DFT results

With r²SCAN, we obtain for V2MnB2 (P4/mbm) an unscreened Drude plasma energy of 3.84 eV, an unscreened plasma energy (minimum over polarisation directions) of 3.75 eV, a lowest plasmon excitation energy of 12.90 eV, a solar-weighted absorptance of an optically thick sample of 40 %, a luminous transmittance of a 10 nm thick film of 17 % and a hyperbolic bandwidth of 0.00 eV.
With r²SCAN, we obtain for tetragonal Y5Sc4Ir4 (I4/m) an unscreened Drude plasma energy of 2.03 eV, an unscreened plasma energy (minimum over polarisation directions) of 1.86 eV, a lowest plasmon excitation energy of 13.02 eV, a solar-weighted absorptance of an optically thick sample of 47 %, a luminous transmittance of a 10 nm thick film of 31 % and a hyperbolic bandwidth of 0.00 eV.
Calculations on Sc2MnCo2 (Immm) with r²SCAN yield an unscreened Drude plasma energy of 3.57 eV, an unscreened plasma energy (minimum over polarisation directions) of 3.25 eV, a lowest plasmon excitation energy of 13.45 eV, a solar-weighted absorptance of an optically thick sample of 43 %, a luminous transmittance of a 10 nm thick film of 20 % and a hyperbolic bandwidth of 0.00 eV.
Calculations on tetragonal MgPd7Se2 (I4/mmm) with r²SCAN yield an unscreened Drude plasma energy of 3.90 eV, an unscreened plasma energy (minimum over polarisation directions) of 3.74 eV, a −ε′/ε″ (633 nm) of 0.28, a solar-weighted absorptance of an optically thick sample of 39 %, a luminous transmittance of a 10 nm thick film of 24 % and a hyperbolic bandwidth of 0.00 eV.
With r²SCAN, we obtain for monoclinic La3Ga4Al2 (C2/m) an unscreened Drude plasma energy of 3.43 eV, an unscreened plasma energy (minimum over polarisation directions) of 2.87 eV, a lowest plasmon excitation energy of 12.87 eV, a solar-weighted absorptance of an optically thick sample of 51 %, a luminous transmittance of a 10 nm thick film of 29 % and a hyperbolic bandwidth of 0.00 eV.
With r²SCAN, we obtain for tetragonal DyCo2Ge2 (I4/mmm) an unscreened Drude plasma energy of 3.57 eV, a lowest plasmon excitation energy of 17.91 eV, a solar-weighted absorptance of an optically thick sample of 48 %, a luminous transmittance of a 10 nm thick film of 35 % and an average interband contribution to Im(ε) in the 800–2500 nm range of 25.
Calculations on orthorhombic SrLa2Mg (Immm) with r²SCAN yield an unscreened Drude plasma energy of 2.84 eV, an unscreened plasma energy (minimum over polarisation directions) of 2.44 eV, a lowest plasmon excitation energy of 9.86 eV, a −ε′/ε″ (633 nm) of 0.62, a solar-weighted absorptance of an optically thick sample of 36 % and a luminous transmittance of a 10 nm thick film of 30 %.
With r²SCAN, we obtain for tetragonal MgCu4Zn3 (P4/mmm) an unscreened Drude plasma energy of 8.96 eV, an unscreened plasma energy (minimum over polarisation directions) of 8.77 eV, a lowest plasmon excitation energy of 13.05 eV, a −ε′/ε″ (633 nm) of 5.2, a solar-weighted absorptance of an optically thick sample of 19 % and a luminous transmittance of a 10 nm thick film of 52 %.
Calculations on tetragonal MoNi2Rh (I-4m2) with r²SCAN yield an unscreened Drude plasma energy of 4.83 eV, an unscreened plasma energy (minimum over polarisation directions) of 4.20 eV, a lowest plasmon excitation energy of 9.49 eV, a solar-weighted absorptance of an optically thick sample of 35 %, a luminous transmittance of a 10 nm thick film of 8 % and a hyperbolic bandwidth of 0.00 eV.
With r²SCAN, we obtain for orthorhombic Nb6WAl (Amm2) an unscreened Drude plasma energy of 4.17 eV, an unscreened plasma energy (minimum over polarisation directions) of 3.27 eV, a lowest plasmon excitation energy of 21.49 eV, a −ε′/ε″ (633 nm) of 0.35, a solar-weighted absorptance of an optically thick sample of 34 % and a luminous transmittance of a 10 nm thick film of 17 %.
Calculations on Ti3Rh2Sn3 (P-62m) with r²SCAN yield an unscreened Drude plasma energy of 3.19 eV, a lowest plasmon excitation energy of 14.47 eV, a solar-weighted absorptance of an optically thick sample of 42 %, a luminous transmittance of a 10 nm thick film of 20 % and an average interband contribution to Im(ε) in the 800–2500 nm range of 43.
With r²SCAN, we obtain for rhombohedral BaNiRhZn (R3m) an unscreened Drude plasma energy of 3.82 eV, an unscreened plasma energy (minimum over polarisation directions) of 2.10 eV, a lowest plasmon excitation energy of 5.86 eV, a solar-weighted absorptance of an optically thick sample of 47 %, a luminous transmittance of a 10 nm thick film of 30 % and a hyperbolic bandwidth of 0.10 eV.
Calculations on MgHfIn (P63/mmc) with r²SCAN yield an unscreened Drude plasma energy of 3.44 eV, an unscreened plasma energy (minimum over polarisation directions) of 2.18 eV, a lowest plasmon excitation energy of 13.10 eV, a solar-weighted absorptance of an optically thick sample of 45 %, a luminous transmittance of a 10 nm thick film of 19 % and a hyperbolic bandwidth of 0.00 eV.
Calculations on Sc2Ga5Al (Pbam) with r²SCAN yield an unscreened Drude plasma energy of 6.04 eV, an unscreened plasma energy (minimum over polarisation directions) of 5.93 eV, a lowest plasmon excitation energy of 14.77 eV, a −ε′/ε″ (633 nm) of 0.03, a solar-weighted absorptance of an optically thick sample of 33 % and a luminous transmittance of a 10 nm thick film of 9 %.
With r²SCAN, we obtain for trigonal Ba3Mg2Au4Zn2 (P-3m1) an unscreened Drude plasma energy of 3.73 eV, an unscreened plasma energy (minimum over polarisation directions) of 3.20 eV, a lowest plasmon excitation energy of 7.88 eV, a −ε′/ε″ (633 nm) of 0.69, a solar-weighted absorptance of an optically thick sample of 34 % and a luminous transmittance of a 10 nm thick film of 32 %.
With r²SCAN, we obtain for Y2Cu3In (Fmmm) an unscreened Drude plasma energy of 4.41 eV, an unscreened plasma energy (minimum over polarisation directions) of 4.27 eV, a lowest plasmon excitation energy of 12.40 eV, a −ε′/ε″ (633 nm) of 1.2, a solar-weighted absorptance of an optically thick sample of 32 % and a luminous transmittance of a 10 nm thick film of 48 %.
With r²SCAN, we obtain for orthorhombic LaRu2B2 (Fddd) an unscreened Drude plasma energy of 2.78 eV, an unscreened plasma energy (minimum over polarisation directions) of 2.13 eV, a lowest plasmon excitation energy of 12.16 eV, a solar-weighted absorptance of an optically thick sample of 49 %, a luminous transmittance of a 10 nm thick film of 22 % and a hyperbolic bandwidth of 0.00 eV.
Calculations on tetragonal HfRhAl5 (P4/mmm) with r²SCAN yield an unscreened Drude plasma energy of 5.38 eV, an unscreened plasma energy (minimum over polarisation directions) of 4.23 eV, a lowest plasmon excitation energy of 16.91 eV, a solar-weighted absorptance of an optically thick sample of 44 %, a luminous transmittance of a 10 nm thick film of 24 % and a hyperbolic bandwidth of 0.00 eV.
Calculations on hexagonal Li2CuAs (P63/mmc) with r²SCAN yield an unscreened Drude plasma energy of 2.14 eV, an unscreened plasma energy (minimum over polarisation directions) of 1.49 eV, a lowest plasmon excitation energy of 0.74 eV, a photon-energy span of the clear window above the plasmon of 0.57 eV, a solar-weighted absorptance of an optically thick sample of 69 % and a luminous transmittance of a 10 nm thick film of 48 %.
With r²SCAN, we obtain for CaCu5-type ThFe5 an unscreened Drude plasma energy of 4.15 eV, an unscreened plasma energy (minimum over polarisation directions) of 4.09 eV, a lowest plasmon excitation energy of 9.76 eV, a −ε′/ε″ (633 nm) of 0.03, a solar-weighted absorptance of an optically thick sample of 39 % and a luminous transmittance of a 10 nm thick film of 18 %.
With r²SCAN, we obtain for tetragonal NpFe4Al8 (I4/mmm) an unscreened Drude plasma energy of 2.45 eV, a lowest plasmon excitation energy of 17.20 eV, a solar-weighted absorptance of an optically thick sample of 44 %, a luminous transmittance of a 10 nm thick film of 21 %, a hyperbolic bandwidth of 0.00 eV and an average interband contribution to Im(ε) in the 800–2500 nm range of 38.
With r²SCAN+rVV10, we obtain for La6CP2Se3 (C2/m) an unscreened Drude plasma energy of 3.31 eV, an unscreened plasma energy (minimum over polarisation directions) of 3.05 eV, a lowest plasmon excitation energy of 1.22 eV, a photon-energy span of the clear window above the plasmon of 0.00 eV, a solar-weighted absorptance of an optically thick sample of 69 % and a luminous transmittance of a 10 nm thick film of 65 %.
With r²SCAN, we obtain for Hf2ZrCo (Pnma) an unscreened Drude plasma energy of 2.10 eV, an unscreened plasma energy (minimum over polarisation directions) of 1.88 eV, a lowest plasmon excitation energy of 16.60 eV, a −ε′/ε″ (633 nm) of 0.05, a solar-weighted absorptance of an optically thick sample of 41 % and a luminous transmittance of a 10 nm thick film of 20 %.
Calculations on hexagonal Zr4InGeC2 (P-6m2) with r²SCAN yield an unscreened Drude plasma energy of 3.84 eV, an unscreened plasma energy (minimum over polarisation directions) of 2.66 eV, a lowest plasmon excitation energy of 16.46 eV, a solar-weighted absorptance of an optically thick sample of 47 %, a luminous transmittance of a 10 nm thick film of 27 % and a hyperbolic bandwidth of 0.00 eV.